formula  system  theory  remark  nearest-neighbour Al_ads–Rh_surf distance [angstrom]  shortest bond from adsorbate Al to surface Al [angstrom]  nearest-neighbour H_ads–Rh_surf distance [angstrom]  intra-adsorbate Al–C bond length [angstrom]  intra-adsorbate C–H bond length [angstrom]  intra-adsorbate Al–H bond length [angstrom]
adsorbed AlH(CH₃) on RhAl(110) (mixed Al/Rh termination, CH₃ precoverage 7.9 nm⁻²)  slab cell with a surface area of 1.01 nm²  rev-vdW-DF2  the surface itself rearranges; the layer rearranges into a higher form than its reference, and a lower one may exist  2.39  2.92  1.65  1.96  1.10  1.89